DFT results

| formula | system | theory | remark | gas-phase electronic part of the Gibbs energy barrier at 25 °C [kJ/mol] | continuum solvation part of the Gibbs energy barrier at 25 °C [kJ/mol] | zero-point part of the Gibbs energy barrier at 25 °C [kJ/mol] | thermal enthalpy part of the Gibbs energy barrier at 25 °C [kJ/mol] | entropic (-TΔS) part of the Gibbs energy barrier at 25 °C [kJ/mol] |
|---|---|---|---|---|---|---|---|---|
| F⁻ attack on a TiF₃-OTi(OH)₃ cluster representing TiO₂ with Ti–O bond rupture in aqueous medium | 1 M etchant, 3 more waters treated explicitly, bond from the metal to the incoming group forms first | ωB97M-V/SMD//B3LYP-D4 | this method missed its lab check; the metal has fewer neighbors than in many solids, so may react far more easily than its film; the metal may hold too few waters; ωB97M-V's barriers on metals are below measured ones; forms with a further bridge, which can be much lower, were left out | 74.5 | -12.4 | -5.6 | -6.6 | 10.6 |
| the aqueous cleavage of the Si-O bond of Si(OSiH3)(OH)2-OSiH3 (a cluster model of SiO2) by H3PO4 | 4 further explicit waters, etchant at 1 mol/L, associative path | ωB97M-V/SMD//B3LYP-D4 | this method missed its lab check | 7.6 | -17.5 | 14.9 | -2.7 | 65.4 |
| wet-etch step in which H₃PO₄ in water breaks the Si-C bond of the SiC or SiCO model cluster SiF₃-CH₂SiH₃ | 3 additional explicit water molecules, 1 M etchant, associative mechanism | ωB97M-V/SMD//B3LYP-D4 | this method missed its lab check | 7.2 | 78.1 | 1.2 | -4.7 | 67.6 |
| Hf–O scission reaction between H₃PO₄ and a water-solvated hafnium silicate cluster (Hf(OH)₃-OSi(OH)₃) | 1 M etchant, 3 more waters treated explicitly, bond from the metal to the incoming group forms first | ωB97M-V/SMD//B3LYP-D4 | this method missed its lab check; the metal has fewer neighbors than in many solids, so may react far more easily than its film; the metal may hold too few waters; ωB97M-V's barriers on metals are below measured ones; forms with a further bridge, which can be much lower, were left out | -67.0 | 135.0 | -8.5 | -3.4 | 6.2 |
| aqueous oxidation of the Si-Sb bond of SiH2(OH)-SbH2 (a cluster model of antimony-doped silicon) by HO2⁻ | with 3 extra water molecules treated explicitly, 1 mol L⁻¹ etchant, oxidation via a multistep mechanism | ωB97M-V/SMD//B3LYP-D4 | this method missed its lab check | 71.3 | -22.3 | -0.3 | -1.9 | 6.6 |
| neutral hydrolysis of the Si–H bond of SiGe in aqueous media (cluster model: SiH(GeH₃)(OH)–H) | pure water, 3 explicit water molecules added, via the associative pathway | ωB97M-V/SMD//B3LYP-D4 | this method missed its lab check | 52.9 | 10.9 | -0.6 | -3.9 | 48.8 |
| aqueous cleavage of the Ge-Ge bond of Ge(OGeH3)3-GeH3 (a cluster model of germanium under its native oxide) by HF | 3 additional explicit water molecules, 1 M etchant, associative mechanism | ωB97M-V/SMD//B3LYP-D4 | this method missed its lab check; ωB97M-V's barriers for Ge and SiGe are far above those from measured etch rates | 126.9 | -30.9 | 4.6 | -0.9 | 57.1 |
| aqueous cleavage of the Si-O bond of Si(OH)3-OB(OH)2 (a cluster model of borosilicate glass) by HO2⁻ (keeping its O-O bond) | 3 additional explicit water molecules, 1 M etchant, associative mechanism | ωB97M-V/SMD//B3LYP-D4 | this method missed its lab check | 55.2 | -1.5 | -3.2 | -1.1 | 1.9 |
| the aqueous cleavage of the Si-O bond of Si(OH)F2-OSiH3 (a cluster model of SiO2) by acid hydrolysis with H3O⁺ | no further explicit waters, etchant at 1 mol/L, associative path | ωB97M-V/SMD//B3LYP-D4 | this method missed its lab check; with so few waters the barrier may be far off | -85.1 | 136.4 | 5.1 | -2.7 | 40.9 |
| wet-etch step in which aqueous HF cleaves the Ge-H bond of SiGe (modeled as the cluster Ge(GeH₃)(SiH₃)₂-H) | microsolvated by 3 additional H2O, c(etchant) = 1 mol/L, direct path without an adduct | ωB97M-V/SMD//B3LYP-D4 | this method missed its lab check; ωB97M-V's barriers for Ge and SiGe are far above those from measured etch rates | 188.7 | -79.4 | -7.2 | 3.8 | 43.5 |
| the aqueous cleavage of the Si-N bond of Si(NH2)2(OH)-NHSiH3 (a cluster model of silicon nitride) by HF2⁻ | no further explicit waters, etchant at 1 mol/L, associative path | ωB97M-V/SMD//B3LYP-D4 | this method missed its lab check; probably overstates the barrier, as another protonated group would leave first; with so few waters the barrier may be far off; ωB97M-V's Si-N barriers are far below those from measured etch rates | -0.5 | 81.9 | -11.9 | 0.4 | 0.2 |
| Si(C₆H₅)(OH)₂-OSiH₃ cluster (modelling a low-k film or a silane monolayer) undergoing Si-O bond cleavage by HF₂⁻ in water | 3 additional explicit water molecules, 1 M etchant, associative mechanism | ωB97M-V/SMD//B3LYP-D4 | this method missed its lab check | -78.9 | 59.5 | 7.7 | -0.2 | 56.2 |
| acidic Sc–O hydrolysis (cluster: ScCl₂(H₂O)-OSc(OH)₂(H₂O), model for: Sc₂O₃, etchant: aq. H₃O⁺) | hydrolysis reaction, 3 additional explicit waters, etchant concentration 1 mol/L | ωB97M-V/SMD//B3LYP-D4 | this method missed its lab check; the metal has fewer neighbors than in many solids, so may react far more easily than its film; the metal may hold too few waters; ωB97M-V's barriers on metals are below measured ones; forms with a further bridge, which can be much lower, were left out | 115.6 | -61.5 | 0.6 | -4.5 | 9.0 |
| Si-N bond scission by aqueous H₃PO₄ in Si(OH)₃-NHSiH₃ (a model cluster for Si3N4) | 2 additional explicit water molecules, 1 M etchant, associative mechanism | ωB97M-V/SMD//B3LYP-D4 | this method missed its lab check; ωB97M-V's Si-N barriers are far below those from measured etch rates | -64.6 | 31.9 | 14.2 | -3.2 | 58.4 |
| aqueous-phase Si–O bond scission in the SiO₂ cluster model Si(OSiH₃)(OH)₂-OH by HO₂⁻ without O–O cleavage in the anion | 3 additional explicit water molecules, 1 M etchant, associative mechanism | ωB97M-V/SMD//B3LYP-D4 | this method missed its lab check | 58.5 | 3.4 | 0.4 | -5.8 | 14.5 |
| H₃O⁺-mediated hydrolytic cleavage of the Si–Si bond in the silicon model cluster Si(SiH₃)₂F-SiH₃ in aqueous acid | 3 additional explicit water molecules, 1 M etchant, associative mechanism | ωB97M-V/SMD//B3LYP-D4 | this method missed its lab check; probably too high, as the hydronium must stay beside the bond | 270.7 | -177.0 | 10.6 | -7.0 | 69.1 |